DFT results

Formula  Space group  Theory  Result
PbSn  Pmma  HSE06  D(E) averaged from about 0.2 eV below to about 0.2 eV above E_F 0.127 states/eV per atom
Cu₃TaZn₂  P4/mmm  r2SCAN  D(E) averaged from about 0.2 eV below to about 0.2 eV above E_F 0.384 states/eV per atom; free-carrier plasma energy averaged over all directions 6.590 eV; bare in-plane plasma frequency ω_p,ab 7.337 eV; intraband plasma energy for polarisation parallel to the c axis 4.755 eV; directionally averaged resistivity–mean free path product 8.997 10⁻¹⁶ Ω m²; in-plane ρ_0 × λ (⊥ c) 7.167 10⁻¹⁶ Ω m²